Simulation summary

Formula	Case	Functional	Result
W2MoSe6	sheet	DFT (PBEsol)	average nearest-neighbor distance 2.521 Å; distance between the outermost atomic planes 3.349 Å; unit-cell parameter a 3.272 Å; lattice parameter b 17.00 Å; mean Se-site bond distance (CN = 3) 2.522 Å
CuFeCl4	free-standing 2D crystal, under an in-plane biaxial strain of -0.5%	DFT (PBEsol)	average nearest-neighbor distance 2.372 Å; distance between the outermost atomic planes 2.881 Å; minimum first-shell distance around Fe 2.392 Å; maximum distance from Fe to its first-shell neighbors 2.427 Å